monoclinic Pd8Au2Te (C2/m) was studied in r²SCAN, where its real part of the relative permittivity at 633 nm equals -9.4 and its imaginary part of the dielectric constant at a wavelength of 633 nm equals 21.